am-InGaZnO4, Ga atom (bonded to 4 O; 3.34 Å from the defect) at an O vacancy (charge +2; the missing O was bonded to 3 In and 1 Zn; nearest metals Zn at 1.7 Å, In at 2.2 Å, In at 2.3 Å, Ga at 3.1 Å and Ga at 3.3 Å); HSE06 on r2SCAN geometries (remark: such values missed their lab check; a learned potential made the glass; includes a lasting rearrangement of the glass); ⁷¹Ga quadrupolar coupling constant C_Q 22.1 MHz